CsIBr₆ (P-1, triclinic), initialized in the P1 phase by SevenNet-0+D3(BJ) (machine-learned potential) => formation energy from the elements -0.86 eV atom⁻¹